{"compound": "BiMnNbO6", "space_group": "P312", "method": "r2SCAN meta-GGA", "largest site-resolved magnetic moment [μB]": 2.50, "spontaneous magnetization [T]": 0.00, "FM stabilisation energy against the most favourable competing order [meV per magnetic atom]": -3}